Simulation summary

## AgCs₃H₄ in Imm2, no. 44
TPSS results
remark: doubtful
electron band mass: 0.86 m₀

## Zn₅Hg₂S₅Se₂ in R3m, no. 160
DFT (PBEsol) results
electron band mass: 0.09 m₀

## CuKRb₂Cs₂Sb₂ in R3̄m, no. 166, (101̄0) in-plane biaxial strain of -1%
DFT (PBEsol) results
electron band mass: 0.19 m₀

## NbTaBa₂O₇ in Amm2, no. 38, fixed Sr₂TaNbO₇ cell
r2SCAN meta-GGA results
electron band mass: 0.92 m₀

## GeIBr₂ in C2/m, no. 12
HSE06+D3 results
electron band mass: 1.02 m₀

## NiZnC4N4 in P42/mcm, at 3 GPa
r2SCAN meta-GGA results
electron band mass: 1.51 m₀

## VAlMg₂O₆ in R3, no. 146
TM results
remark: doubtful
electron band mass: 2.10 m₀

## C₁₄H₂₄Sn₂ in C2/m, no. 12
HSE06+D3 results
remark: doubtful
electron band mass: 2.36 m₀

## BaHfSb2O8 in C2/m
DFT-LDA results
electron band mass: 0.45 m₀

## C₁₂H₁₂Cl₄N₂Pt in P1̄, no. 2
HISS results
electron band mass: 0.94 m₀

## HgZn₂Se₂Te in Cm, no. 8
r2SCAN meta-GGA results
electron band mass: 0.07 m₀

## AlLaP₂O₆ in R3̄m, no. 166
HSE06 hybrid DFT results
electron band mass: 0.59 m₀

## Zn₃Mg₄O₇ in R3m, no. 160
BLYP results
electron band mass: 0.30 m₀

## Mg5ZnSe3Te3 in P3m1, +1.5% biaxial strain in the (11-20) plane
DFT (PBEsol) results
electron band mass: 0.16 m₀

## strontium pyrotantalate in C2/m, no. 12
r2SCAN meta-GGA results
remark: doubtful
electron band mass: 2.06 m₀

## AgPS3 in Immm
r2SCAN meta-GGA results
electron band mass: 0.55 m₀